Calculated properties

r2SCAN+rVV10 run on Eu₂BrF₃ [No. 164] finished: calculated band-gap energy = 0.78 eV
r²SCAN run on RbNaTe [P4/nmm] finished: net spin moment = 0.00 μB per atom
r2SCAN+U run on CoAu₂CrO₄ (cobalt gold chromium oxide) [No. 164] finished: calculated band-gap energy = 0.86 eV
r²SCAN run on RbFeS₂ (rubidium iron sulfide) [No. 15] finished: calculated density = 3.15 g cm⁻³, cohesive energy = 3.89 eV/atom [experimental value: density = 3.21 g/cm³ (X-ray density, X-ray diffraction)]
r2SCAN+U run on K₅Lu₆VO₁₃ (potassium lutetium vanadium oxide) [No. 187] finished: calculated density = 6.83 g cm⁻³, formation energy ΔE_cp relative to the most competing phases = 36 meV/atom
r2SCAN+U run on BeFeF₅ (beryllium iron fluoride) [No. 15] finished: calculated minimum direct band gap = 4.16 eV
PBEsol+DMFT at 600 K run on MnF₂ (manganese(II) fluoride) [No. 225], double counting: following, kelvin: 600 finished: smaller of the magnetic-ion shares of the valence and conduction band edge states in DMFT, taken as 0 when no gap exists or a wide band sets it = 0.0 %, mean persistent Mn moment (DMFT) = 4.9 Bohr magnetons
r²SCAN run on Ti3TaC4 [Pm-3m] finished: calculated density = 7.43 g cm⁻³, formation energy ΔE_cp relative to the most competing phases = 0 meV/atom, cohesive energy = 7.52 eV/atom, electronic density of states at the Fermi level N(E_F) = 0.21 per eV per atom
r²SCAN run on LiMg₂Ge (lithium magnesium germanide) [No. 225] finished: calculated band-gap energy = 0.00 eV
r²SCAN run on BaPt₂Sb₂ (barium platinum antimonide) [No. 129] finished: calculated density = 10.52 g cm⁻³, formation energy ΔE_cp relative to the most competing phases = -26 meV/atom, cohesive energy = 4.59 eV/atom, electronic density of states at the Fermi level N(E_F) = 0.55 per eV per atom
GGA-PBE run on MoMn₂B₄ (molybdenum manganese boride) [No. 71] finished: largest atom-resolved magnetic moment = 1.67 Bohr magnetons, saturation magnetic polarisation J_s = 0.68 T, abs(P(E_F)) = 44 %, E(lowest non-FM order) − E(FM) = 26 meV per magnetic atom
r²SCAN run on GdCoAl₃ intermetallic [No. 221] finished: largest atom-resolved magnetic moment = 7.21 Bohr magnetons, saturation magnetic polarisation J_s = 1.02 T, abs(P(E_F)) = 23 %, E(lowest non-FM order) − E(FM) = 3 meV per magnetic atom
r²SCAN run on Na3Lu4Ti2O8 [R-3m] finished: volume per atom = 12.9 Å3/atom
GGA-PBE run on Cs₃Tl₃Cr₂Se₆ (cesium thallium chromium selenide) [No. 189] finished: net spin moment = 0.00 μB per atom
PBEsol+DMFT at 600 K with a fixed double counting, paramagnetic run on CrMnB2 [Amm2], double counting: fixed, kelvin: 600 finished: band gap of the paramagnetic state from DMFT = 0.0 eV, long-time local moment from DMFT = 1.4 Bohr magnetons, equal-time local moment from DMFT = 2.30 Bohr magnetons
r2SCAN+rVV10 run on Cs₄Cd₂I₃Br₅ [No. 1] finished: ΔE_f = -1.52 eV/atom
r²SCAN run on Li₃BiS₃ (lithium bismuth sulfide) [No. 148] finished: calculated density = 3.79 g cm⁻³, formation energy ΔE_cp relative to the most competing phases = 31 meV/atom, cohesive energy = 3.37 eV/atom
r2SCAN+U run on NiReF₆ (nickel rhenium fluoride) [No. 148] finished: calculated density = 5.95 g cm⁻³, formation energy ΔE_cp relative to the most competing phases = -31 meV/atom
r²SCAN run on Ba₃Mn₂Ni₄P₆ (barium manganese nickel phosphide) [No. 139] finished: calculated density = 5.40 g cm⁻³, formation energy ΔE_cp relative to the most competing phases = 6 meV/atom, cohesive energy = 4.37 eV/atom, electronic density of states at the Fermi level N(E_F) = 0.48 per eV per atom
r²SCAN run on HfNiAs (hafnium nickel arsenide) [No. 62] finished: rigidity modulus = 74 GPa, Young's modulus of elasticity = 194 GPa
HSEsol run on AgSn₂SbSe₄ [No. 166] finished: net spin moment = 0.00 μB per atom
optB86b-vdW run on SnBrCl [No. 38] finished: ΔE_f = -0.97 eV/atom
GGA-PBE run on Rb₃NaTe (rubidium sodium telluride) [No. 221] finished: ΔE_f = -0.50 eV/atom
r²SCAN run on Pd6Tl2B [Fm-3m] finished: bulk modulus = 146 GPa